{"formula": "L12 Fe3Pt", "sg": "Pm-3m", "case": "Mn substituting for Fe, 1 in 24", "xc": "DFT-HSE06", "remark": "doubtful: the cells may differ in a second way, such as a distortion that only some of them made, so their differences needn't come from the stated change", "density of states N(E) averaged over approximately E_F ± 0.4 eV [states/eV per atom]": 0.356, "DOS spin polarization near E_F [%]": -48.22, "maximum atom-resolved spin moment [Bohr magnetons]": 4.134}
{"formula": "Hf3Rh2In3", "sg": "P31m", "case": "neutral Rh-on-Hf antisite, 48-atom cell, from the pure elements", "xc": "rev-vdW-DF2", "remark": "doubtful: it includes the strain energy of another functional's geometry", "energy of formation [eV]": 1.40}
{"formula": "PtS2O8", "sg": "C2/m", "case": "Sb substituting for Pt, 1 in 4", "xc": "optB88-vdW", "total magnetic moment per cell [Bohr magnetons]": 1, "maximum atom-resolved spin moment [Bohr magnetons]": 0.254}
{"formula": "GaMnRh2", "sg": "Fm-3m, #225", "case": "Co at the Mn position, 1 in 8", "xc": "MACE-MPA-0 (machine-learned potential)", "substitution energy [eV]": 1.07}
{"formula": "MnSiSm", "sg": "P4/nmm, #129", "case": "(100)-oriented surface, 5.9 Å film", "xc": "DFT-PBEsol", "E_surf [J/m^2]": 1.46}
{"formula": "Bi2GaSb3Te9", "sg": "Cm, #8", "case": "two-dimensional structure, 1 layer", "xc": "N12", "remark": "doubtful", "electron affinity (EA) [eV]": 4.38}
{"formula": "α-Bi2Rh", "case": "(001)-oriented surface, 9.3 Å film", "xc": "mBEEF", "calculated E_g [eV]": 0.00, "lab value": "bulk Bi2Rh (phase not stated): band gap = 0 eV (a metal, no gap)"}
{"formula": "Au4Pd3", "sg": "Immm, #71", "xc": "DFT-r2SCAN", "mass density [g/cm³]": 16.07, "mean NN distance [angstrom]": 2.829, "a [angstrom]": 2.873, "length of lattice vector b [angstrom]": 3.958, "c-axis length [angstrom]": 20.13, "Pd–neighbour distance averaged over the 12 closest atoms [angstrom]": 2.847}
{"formula": "hcp Co", "sg": "P63/mmc, #194", "case": "Sc on a lattice site, 1 in 36", "xc": "DFT-PBEsol", "density of states N(E) averaged over approximately E_F ± 0.4 eV [states/eV per atom]": 1.002, "DOS spin polarization near E_F [%]": -47.09, "total magnetic moment per cell [Bohr magnetons]": 53.92, "maximum atom-resolved spin moment [Bohr magnetons]": 1.673}
{"formula": "LiC2HO2", "sg": "P-1, #2", "case": "As at the O position (site 2 of 2), 1 in 16", "xc": "DFT-HSE06", "remark": "doubtful: the cell isn't fully relaxed", "calculated largest E_g near the Fermi energy [eV]": 1.975, "calculated E_gap (HOMO-LUMO) [eV]": 1.975, "total magnetic moment per cell [Bohr magnetons]": 1, "maximum atom-resolved spin moment [Bohr magnetons]": 0.248}
{"formula": "SSe2Sr3", "sg": "Immm, #71", "case": "(010)-oriented surface, 6.1 Å film", "xc": "DFT-PBEsol", "E_surf [J/m^2]": 0.39}
{"formula": "Sc3HfSn2C2", "sg": "P3m1", "xc": "HISS", "calculated E_g [eV]": 0.00}
{"formula": "Al6Co5Ru", "sg": "Cmmm, #65", "case": "Ni at the Co position (site 3 of 3), 20% Ni", "xc": "DFT-HSE06", "density of states N(E) averaged over approximately E_F ± 0.4 eV [states/eV per atom]": 0.205}
{"formula": "AgAu5", "sg": "Cmmm, #65", "case": "(100)-oriented surface, 12.4 Å film", "xc": "DFT-r2SCAN", "E_surf [J/m^2]": 1.05}
{"formula": "MoCr4Pt", "sg": "F-43m", "case": "W substituting for Cr, 1 in 16", "xc": "MACE-MPA-0 (machine-learned potential)", "substitution energy [eV]": 0.72}
{"formula": "NbPtS6Sn", "sg": "P3m1, #156", "xc": "DFT-r2SCAN", "density of states N(E) averaged over approximately E_F ± 0.4 eV [states/eV per atom]": 0.218}
{"formula": "NiB", "sg": "Cmcm", "case": "(001) surface, 5.9 Å film", "xc": "DFT-r2SCAN", "mean NN distance [angstrom]": 1.919, "film thickness measured between the outermost atomic centers [angstrom]": 4.336, "minimum distance between any two atoms [angstrom]": 1.782}
{"formula": "BaCuGa2", "sg": "Cmcm, #63", "xc": "DFT-PBEsol", "cell volume per atom [Å³/atom]": 22.0}
{"formula": "Pb2SeTe", "sg": "Pmn21, #31", "case": "(110)-oriented surface, 12.6 Å film", "xc": "DFT-HSE06", "E_vac − E_VBM [eV]": 4.87}
{"formula": "Co2Fe2MnNi7", "sg": "P4/mmm, #123", "case": "Pt at the Co position, 1 in 8", "xc": "DFT-r2SCAN", "density of states N(E) averaged over approximately E_F ± 0.4 eV [states/eV per atom]": 0.572, "DOS spin polarization near E_F [%]": -47.75, "total magnetic moment per cell [Bohr magnetons]": 69.22, "maximum atom-resolved spin moment [Bohr magnetons]": 3.571}
{"formula": "Cu2GaMn", "sg": "P4/mmm, #123", "case": "neutral Cu-on-Mn antisite, 32-atom cell, from the pure elements", "xc": "optPBE-vdW", "remark": "doubtful: it includes the strain energy of another functional's geometry", "energy of formation [eV]": 0.13}
{"formula": "S7SeSn3Ti", "sg": "R3m, #160", "case": "Bi at the Sn position, 1 in 6", "xc": "DFT-PBEsol", "remark": "doubtful", "total magnetic moment per cell [Bohr magnetons]": 0.465, "maximum atom-resolved spin moment [Bohr magnetons]": 0.032}
{"formula": "SrPtZn", "sg": "P-62m", "xc": "PET-OMat-S (machine-learned potential)", "remark": "without LO-TO splitting", "highest Γ-point phonon frequency [1/cm]": 167}
{"formula": "SrSnO3", "sg": "Cmcm", "case": "(110) surface, 9.2 Å film", "xc": "DFT-PBEsol", "electron affinity (EA) [eV]": 3.36}
{"formula": "Al2Cu4Ni", "sg": "R3m, #160", "case": "Pd at the Cu position (site 1 of 4), 25% Pd", "xc": "r2SCAN+rVV10", "density of states N(E) averaged over approximately E_F ± 0.4 eV [states/eV per atom]": 0.429}
{"formula": "Al3FeIr4", "sg": "P4/mmm, #123", "case": "neutral Al-site vacancy (site 3 of 3), 32-atom cell", "xc": "DFT-r2SCAN", "average outward movement of the atoms coordinating the defect site [angstrom]": 0.018, "largest displacement of a host atom [angstrom]": 0.065}
{"formula": "SSb2Te2", "sg": "R-3m, #166", "case": "two-dimensional structure, 1 layer", "xc": "TM", "E_vac − E_VBM [eV]": 4.93}
{"formula": "MoNi2Zn", "sg": "P4/mmm", "case": "(110) surface, 7.4 Å film", "xc": "DFT-r2SCAN", "E_surf [J/m^2]": 2.37}
{"formula": "AgZnInS3", "sg": "P1", "xc": "HSEsol", "calculated E_g [eV]": 1.42}
{"formula": "BaOSZn", "sg": "P3m1, #156", "case": "(11-20)-oriented surface, 4.0 Å film", "xc": "HSE12", "electron affinity (EA) [eV]": 1.26}
{"formula": "Ba2O4Sn", "sg": "Ama2, #40", "xc": "DFT-PBEsol", "formation energy [eV/atom]": -2.33}
{"formula": "Nb7Ta2", "sg": "C2/m, #12", "case": "(010)-oriented surface, 9.3 Å film", "xc": "DFT-r2SCAN", "E_vac − E_F [eV]": 4.66}